crystal & symmetry & measured & method & result \\
\hline
Y$_2$Pt$_3$Cu$_{14}$ & R3m, #160 & - & DFT-r2SCAN & atomic volume 14.0 A^3/atom \\
BiAlO3 & Cm & BiAlO3 (perovskite, R3c): density = 8.201 g/cm³ (from unit-cell volume) & r2SCAN+rVV10 & mass density 8.08 g/cm3; decomposition energy (negative if stable) 36 meV atom⁻¹; atomization energy per atom 5.29 eV atom⁻¹ \\